When FeRh₄ in R-3m, no. 166 is calculated with BEEF-vdW, the calculated bandgap energy is 0.0 eV. We ran mBEEF on TaCoSi in F-43m and found that its formation energy from the elements is -0.6 eV atom⁻¹. When GdCoPb5 in P4/mmm (+2% biaxial strain in the (001) plane, other dimensions held) is calculated with r²SCAN, the magnetization M is 1.2 μB/atom. We ran optB86b-vdW on Sn₃AlZn₄Ca₂ in C222, no. 21 and found that its calculated bandgap energy is 0.0 eV.